Simulation summary

Calculations on gaseous ZrCl3(NEtMe)⁻ (doublet, anion of: trichloro(ethylmethylamido)zirconium) with ωB97X-D3(BJ) yield a Hirshfeld spin population on the NEtMe ligand of 0.07.